Calculated properties

| Crystal | Case | Functional | Remark | Defect-induced O 1s XPS binding energy shift in the initial-state approximation for the one atom of the higher-valued of 2 types located 2.6 Å from the center of the defect [eV] | Defect-induced O 1s XPS binding energy shift in the initial-state approximation, averaged over 2 atoms located 2.7 Å from the center of the defect [eV] | Defect-induced O 1s BE shift in the initial-state approximation (one atom, 3.1 Å from the defect center) [eV] | Defect-induced Hf 4f BE shift in the initial-state approximation (one atom, 3.2 Å from the defect center) [eV] | Defect-induced Hf 4f BE shift in the initial-state approximation (one atom, 3.4 Å from the defect center) [eV] | Defect-induced O 1s BE shift in the initial-state approximation (one atom, 3.5 Å from the defect center) [eV] |
|---|---|---|---|---|---|---|---|---|---|
| a-HfO2/a-SiO2 stack | interstitial O (charge 0; 3.4 Å into the amorphous HfO2 from the interface; nearest its centre are O at 0.0 Å, O at 1.4 Å and Hf at 2.2 Å) in a stack | PBEsol on HSE06 geometries | atoms' shifts narrowly missed their lab check; one small model of the interface | 0.10 | 0.00 | -0.07 | -0.08 | 0.01 | -0.03 |